bimolecular surface reaction of Al(CH3)3F and RhF5 adsorbates to Al(CH3)2F and Rh(CH3)F5 adsorbates on the (111) face of rhodium by r²SCAN+rVV10//rev-vdW-DF2 (remark: the same calculation in rev-vdW-DF2 missed its lab check; a bond is so stretched that an adsorbate may be little more than its pieces; a pose with a barely broken bond is lower; only an estimate, as no saddle converged; the slab's lower magnetic state isn't used; further bonds break past the saddle) => activation barrier from reactants adsorbed at infinite separation 0.46 eV
metathesis reaction TiBr4 + AlCl3 → TiBr3Cl + AlBrCl2 in the gas phase by collision-limit rate theory on PW6B95-D3(BJ)//ωB97X-D3(BJ) (remark: not checked against measurements; no saddle was found, and the real rate may be far lower) => log10 of the upper-bound bimolecular rate constant in cm³/(molecule·s) at 100 °C (high-pressure limit) -9.7, log10 of the upper-bound bimolecular rate constant in cm³/(molecule·s) at 200 °C (high-pressure limit) -9.6, log10 of the upper-bound bimolecular rate constant in cm³/(molecule·s) at 300 °C (high-pressure limit) -9.6, log10 of the upper-bound bimolecular rate constant in cm³/(molecule·s) at 400 °C (high-pressure limit) -9.6
dimerized Si(100)-(2×1) slab with one Si–OH and one Si–H bond per dimer (all Si–OH on the same side of the row), band of the O-H stretch of OH bonded to Hf and Si (one mode per cell) at the reacting site after the step O-H* + HfCl4 → O-HfCl3* + HCl, slab model with a cell area of 1.2 nm² by rev-vdW-DF2 (remark: the product may have lower forms) => ν̃_harm 3562 1/cm
isolated system of one neutral bromine atom and one neutral thallium atom, lowest electronic state found, relative to the separated-atom limit by scalar-relativistic ωB97M-V (remark: not checked against measurements) => energy relative to the separated atoms at R = 0.8 Å 639.1 eV, energy relative to the separated atoms at R = 0.9 Å 393.5 eV, energy relative to the separated atoms at R = 1 Å 245.4 eV
Mo (molybdenum) (Im-3m), interstitial oxygen at a coherent (112) twin boundary by RPBE on r²SCAN geometries (remark: not checked against measurements; the reference site may not be converged; may not be converged with the cell's size) => segregation energy at the lowest-energy site in the fault (negative = bound) -1.366 eV
the gas-phase dissociative electron attachment e⁻ + ZrCl4(SMe2) → ZrCl3(SMe2) + Cl⁻ by ωB97M-V//ωB97X-D3(BJ) (remark: not checked against measurements) => 0 K thermochemical threshold energy 1.11 eV
a-TiO2 substrate with 4.1 OH per nm² after the Ru(PhEt)(Et-chd) precursor has reacted with a surface O-H group to give bound O-Ru(PhEt)(Et-chd·H), reaction Ru(PhEt)(Et-chd·H)* + H2 → RuH(PhEt)(Et-chd·H)* + H* (with that H on an atom that held the fragment), 1.46 nm² periodic slab model by rev-vdW-DF2//r²SCAN+rVV10 (remark: not checked against measurements; a lower path may exist; one patch of a glass that a learned potential made; the precursor's own reaction is doubtful) => barrier height measured from the adsorbed state 1.17 eV, saddle-point energy relative to the isolated reactants 1.08 eV
4H-SiC (P63mc), B on C's site next to O on C's site, 4H polytype, charge 0, spin 1/2, on the hexagonal site of C and the quasi-cubic site of C, about Cs symmetry, nucleus: Si with 4 C at 1.86 to 1.89 Å, 2.9 Å from the atom with the most spin, mean of 2 alike by r²SCAN on HSE06 geometries (remark: the isotropic part lacks core polarization) => isotropic part of the ²⁹Si hyperfine tensor -42.6 MHz, ²⁹Si anisotropic HFCC A_aniso (A∥ = A_iso + 2A_aniso) -2.11 MHz
gas-phase dissociative ionization e⁻ + CF3CF=CH2 → CF3⁺ + CH2=CF + 2 e⁻, parent molecule: 2,3,3,3-tetrafluoropropene by r²SCAN-D4//ωB97X-D3(BJ) => 0 K thermochemical threshold energy 13.34 eV
hydroxylated α-Al2O3(0001), with 15.3 bridging OH per nm², C atom (in C7H9Ru; bonded to 3 H and C) of the adsorbed product of the step O-H* + Ru(EtCp)2 → O-Ru(EtCp)* + EtCpH, coverage 0.73 per nm² by r²SCAN on r²SCAN+rVV10 geometries (remark: the product may have lower forms) => net Bader charge of the carbon atom in the ground state 0.05 e, final-state Bader charge of C, including the core-hole charge -1.10 e, extra electrons in the adsorbate's Bader volumes with the core hole relative to the ground state (overestimate of charge transfer) 0.11
amorphous In-Ga-Zn oxide (In:Ga:Zn = 2:2:1), O atom (bonded to 2 Ga and 1 Zn; 2.58 Å from the defect) at interstitial H (charge -1; as a hydroxyl; nearest metals Zn at 2.5 Å, Ga at 2.5 Å, In at 2.7 Å, Ga at 2.8 Å and Ga at 2.8 Å) by r2SCAN (remark: not checked against measurements; a learned potential made the glass; metals trap two of the electrons, and in HSE06 such forms are almost never as stable as charge +1; without the cell's charged background, about 0.2 eV higher per unit of positive charge; with the core hole its sign may differ) => initial-state O 1s core-level binding energy shift relative to the O average in the defect-free film 0.35 eV, initial-state chemical shift of the O 1s XPS binding energy from the same atom's defect-free value -0.11 eV
elementary step cyclo[CH2CH2CHCHCH]* → c-C5H6* + H* on TiN(100) (N/Ti termination) by harmonic transition-state theory on rev-vdW-DF2 (remark: this method missed its lab check on barriers) => log10 of the forward rate constant in s⁻¹ at 200 °C 2.1, log10 of the forward rate constant in s⁻¹ at 300 °C 4.1, log10 of the forward rate constant in s⁻¹ at 400 °C 5.5, log10(k_rev/s⁻¹) at 300 °C, per site at unit coverages 9.8